S substituting for O near the interface of amorphous SiO2 on single-layer MoS2, 2-coordinated site (all Si) in amorphous SiO2, 4.1 Å away from interface 2
functional: HSE06+D3(BJ)
remark: one site in one model; shallow levels aren't counted
stable charge across the gap of monolayer MoS2: 0.00 e